When a F–Li defect pair (F_i–Li_Zn) in monoclinic indium gallium zinc oxide (InGaZnO4) [P2/m, #10] (Ga and Zn ordered in rows, charge +1, spin 3/2, about C1 symmetry, nucleus: O with 2 Ga at 1.83 to 2.05 Å and 1 Zn at 2.21 Å, with the most spin) is calculated with DD-PBE0 on HSE06 geometries, the isotropic part of the ¹⁷O hyperfine tensor is -15.8 MHz, the axial component of the ¹⁷O hyperfine tensor, (A∥ − A_iso)/2 is -34.2 MHz, the ¹⁷O quadrupole coupling constant is -10.0 MHz and the N↑ − N↓ in the atom's Voronoi cell is 0.647 electrons.
We ran rev-vdW-DF2 on the band of the Si-O stretch of O bonded to Hf and Si (one mode per cell) at the reacting site after the step O-H* + Hf(NMe2)4 → O-Hf(NMe2)3* + HNMe2 on OH/NH-terminated β-Si3N4(0001) (6.0 OH nm⁻², 6.0 NH nm⁻²) (simulation cell of 1.5 nm²) (remark: the product may have lower forms) and found that its average length of the stretching bonds is 1.624 Å.
We ran PBEsol on r2SCAN geometries on Na impurity in orthorhombic iridium monosilicide (IrSi) [Pnma, #62] (chemical potentials bounded by the elemental phases or spontaneous vacancy formation, competing compounds not considered) (remark: the same calculation in r2SCAN missed its lab check; may not be converged with the cell's size; this route is in doubt) and found that its activation energy for Si-vacancy-mediated diffusion at equilibrium under Ir-rich conditions, referenced to the most stable site is 3.07 eV and its Q (V_Si mechanism, equilibrium, Si-rich, from the most stable site) is 7.38 eV.
We ran r2SCAN+rVV10 on the reaction O-Zr(NEtMe)3* + N2H4 → O-Zr(NEtMe)2(NHNH2)* + HNEtMe (co-reactant's ligand exchange; following O-H* + Zr(NEtMe)4 → O-Zr(NEtMe)3* + HNEtMe; the grafted Zr is bonded to one O and one OH of the surface) on (101) face of α-cristobalite (SiO2) bearing 4.9 single silanols (≡Si–OH) per square nanometre (simulation cell of area 1.63 nm²) (remark: not checked against measurements; other bonds change too) and found that its energy of reaction ΔEr (reactants and products both separated) is -1.44 eV and its reaction energy from isolated reactants to adsorbed products (before desorption) is -1.38 eV.
When an Ir substitutional on Ga in cubic Ga3AlP4 [P-43m, #215] (alloy with an ordered atomic arrangement) is calculated with HSE06 (remark: a lower state may be missing), the 300 K emission peak width (FWHM) for capture of a CBM electron by the +1 charge state is 0.27 eV.
When c-Si (Fd-3m) at a substitutional Se doping level of 3.9×10²⁰ cm⁻³ (atomic fraction 0.781%) (neutral dopants on a regular lattice, r2SCAN cell of the dopant-free crystal) is calculated with r²SCAN (remark: not checked against measurements), the calculated ΔEg from dopant-induced strain only is 0.002 eV.
We ran HSE06 on r2SCAN geometries on an In atom (bonded to 5 O and 1 H; to 6 O without the defect; 2.03 Å from the defect) at an O vacancy holding one H (charge -1; as H on metal; the missing O was bonded to 2 In and 2 Ga; nearest metals In at 1.9 Å, Ga at 2.1 Å, In at 2.2 Å, Ga at 2.3 Å and Ga at 3.4 Å) in a-In-Ga-O (cation ratio In:Ga = 2:1) (remark: such values missed their lab check, which had only other elements; a learned potential made the glass; it may ionize in a larger cell; metals trap two of the electrons, and in HSE06 such forms are almost never as stable as charge +1; includes a lasting rearrangement of the glass) and found that its C_Q(¹¹⁵In) is -304 MHz.
When the gas-phase ion-pair formation e⁻ + Nb(O)Et3 → NbEt3⁺ + O⁻ + e⁻ is calculated with PBE0-D3(BJ)//ωB97X-D3(BJ) (remark: not checked against measurements), the thermodynamic threshold energy at 0 K is 11.65 eV.
We ran PBEsol on r2SCAN+rVV10 geometries on (0001)-oriented wurtzite AlN between shorted (111)-oriented platinum electrodes (8 cation planes thick, fcc Pt strained to fit the film, abrupt single-domain model, with 1/3 N removed and 1/3 O added for each outermost cation at its top interface, at the top electrode) (remark: the same calculation in r2SCAN+rVV10 missed its lab check; an electrode reconstructed; includes any change in the interface's bonding) and found that its ferroelectric modulation of the electron barrier height (polarisation away from minus towards the electrode) is 0.63 eV.
We ran r2SCAN+rVV10 on r2SCAN geometries on an additional Be atom in F-doped silica glass (SiOF) with 7% F (net charge +1, Fermi energy at midgap, cell average over ground-state sites) (remark: not checked against measurements; the glass is a bond-switching model) and found that its insertion energy relative to bulk Be is 1.66 eV and its solution energy relative to a free beryllium atom is -2.22 eV.
We ran r²SCAN on C on O's site near the interface of amorphous HfO2 on amorphous In2O3 (6.4 Å into the amorphous In2O3 from interface 1) (remark: one site in one model; one charge is only metastable; includes a wider rearrangement of the stack; a lower state of another sort isn't counted; an unsure charge correction; the same calculation in HSE06 missed its lab check) and found that its Et − Ev (+6/+5), a-In2O3 is 3.48 eV.
We ran r2SCAN+rVV10 on a P atom (bonded to 3 H, and to Hf of the surface) of intact adsorbed PH3 on fluorinated (001)-oriented m-HfO2 slab with 7.6 bridge-bonded F atoms per nm² (adsorbate coverage of 0.95 per nm²) (remark: one of several forms of this termination; the surface is metastable, as it has a lower form) and found that its P-H bond distance is 1.41 Å, its d(P–Hf_surf) is 2.83 Å and its z − z(top heavy atom of the adsorbate-free surface) is 1.5 Å.
When perovskite BaZrO3 with 1 Y and 1 Nb both substituting for Zr per 8 formula units (most stable configuration found, fully relaxed, P4/m symmetry, pseudocubic a ≤ b ≤ c) is calculated with LDA (remark: the same calculation in PBEsol on the r2SCAN+rVV10 structure missed its lab check), the electronic contribution to the permittivity along a is 4.93, the high-frequency dielectric constant along b is 4.93 and the electronic (ion-clamped) permittivity along c is 5.00.
We ran RPBE//rev-vdW-DF2 on CH3 adsorbed on Al-terminated γ-TiAl(110) precovered with 3.7 CH3CH(CH3)O per nm² (A = 1.37 nm²) (remark: the same calculation in rev-vdW-DF2 missed its lab check on clean surfaces; the search may have missed a lower arrangement of the layer) and found that its adsorption energy (negative values indicate binding) is -1.21 eV and its change in adsorption energy relative to the clean surface (positive = weaker binding) is 0.36 eV.
We ran rev-vdW-DF2 on the band of the bend of SiH bonded to three Si (8 modes per cell) at the reacting site after the step SiCl4(g) → SiCl3* + Cl* (at two bonded surface atoms (bare Si and bare Si)) on otherwise H-terminated Si(110) (simulation cell of 1.3 nm²) (remark: not checked against measurements; the product may have lower forms) and found that its out-of-plane IR intensity per cell is 4.1 km/mol.
We ran r²SCAN on an O atom (bonded to 3 In and 1 Ga; 2.91 Å from the defect) at an O vacancy holding two H (charge +2; as one H on metal and a hydroxyl; the missing O was bonded to 4 In; nearest metals In at 2.2 Å, In at 2.2 Å, In at 2.2 Å, In at 2.7 Å and In at 3.8 Å) in a-In-Ga-O (cation ratio In:Ga = 3:1) (remark: such values missed their lab check; a learned potential made the glass; the sign means little, as η is near 1) and found that its ¹⁷O C_Q is 3.22 MHz and its ηQ is 0.93.
When one Xe atom in amorphous phase of GeS2 (saddle point at a single cell's diffusion bottleneck, whose center is 2.1 Å from the closest atom of the guest-free glass, closest contact d(Xe–S) = 3.35 Å) is calculated with r2SCAN+rVV10 (remark: a learned potential made the glass; bonds of the glass change; the top is approximate, as no saddle converged), the net Bader charge of the xenon atom is 0.02 e, the max. atomic displ. (host atoms) is 1.43 Å, the glass-network distortion energy ΔE_dist is 0.73 eV and the residual strain energy after gas removal is 0.05 eV.
We ran r2SCAN+rVV10 on the W/o-ZrO2/W stack in short circuit ((001)-oriented Pca2_1 film, (110)-oriented metal) (8 cation planes thick, bcc W strained to fit the film, abrupt single-domain model, polarization counted from cubic fluorite, with 1/2 F added for each outermost cation at its top interface, polarized away from the top interface, at the interface that the polarization points away from) (remark: not checked against measurements) and found that its distance along the interface normal from the film's last cations to the 1st electrode layer is 3.10 Å, its buckling of the interfacial electrode plane is 0.27 Å, its areal Bader charge density of the nearer half of the electrode is 5.21 e/nm², its ⟨q_Bader⟩ of the film's outermost F atoms is -0.80 e, its ⟨q_Bader⟩ of the film's outermost O atoms is -1.25 e and its maximum F–cation rumpling at the film's termination (positive for F outward) is 1.19 Å.
We ran r²SCAN on an In atom (bonded to 5 O at 2.09 to 2.19 Å) in amorphous indium gallium zinc oxide with an atomic ratio of In:Ga:Zn = 2:1:3 (defect-free, melt-quenched sample 7) (remark: such values missed their lab check, which had only other elements; a learned potential made the glass) and found that its C_Q(¹¹⁵In) is 147 MHz and its ηQ is 0.66.
When the reaction TiI4(g) + 3/2 Si2H6(g) → TiSi2(s) + SiI4(g) + 9/2 H2(g) is calculated with optB88-vdW//rev-vdW-DF2 (remark: this method missed its lab check, putting depositions too far uphill), the electronic contribution to the reaction energy is 0.12 eV, the reaction free energy at 200 °C with each gas at 1 bar is -1.30 eV, the reaction free energy at 300 °C with each gas at 1 bar is -1.57 eV and the reaction free energy at 400 °C with each gas at 1 bar is -1.83 eV.
We ran CCSD(T)//ωB97X-D3(BJ) on the gas-phase dissociative ionization e⁻ + Mo(NtBu)Cl → Mo(NtBu)⁺ + Cl + 2 e⁻ (remark: not checked against measurements; some of this molecule's thresholds have a large triples correction) and found that its thermodynamic threshold energy at 0 K is 10.99 eV.
We ran RPBE on r2SCAN geometries on Ag at an interstitial site in tetragonal Nb4N3 [I4/mmm, #139] (remark: not checked against measurements) and found that its heat of solution of Ag from bulk silver is 5.78 eV.
When the breaking of the silicon–silicon bond in SiH3-SiH3 (a molecular model of silicon) by the OH⁻ ion in water (no further explicit solvent waters, etchant at 1 M, associative pathway) is calculated with ωB97M-V/SMD//B3LYP-D4 (remark: this method missed its lab check; the change with temperature is unreliable; the vibrations don't confirm a saddle; with so few waters the barrier may be far off), the ΔG‡ at 80 °C (maximum rise in G from the reactants or any prior minimum) is 32.9 kJ mol⁻¹ and the common logarithm of the transition-state theory (TST) rate per bond per second in 1 molar etchant at 80 °C is 8.0.
We ran r²SCAN on an O atom (bonded to 3 Ga; 3.45 Å from the defect) at interstitial H (charge -1; as H on metal; nearest metals Ga at 1.5 Å, Ga at 2.7 Å, Ga at 2.8 Å, Ga at 2.9 Å and Ga at 3.1 Å) in a-In-Ga-O (cation ratio In:Ga = 1:5) (remark: such values missed their lab check; a learned potential made the glass; usually not the lowest form at this charge) and found that its ¹⁷O C_Q is 4.92 MHz and its ηQ is 0.18.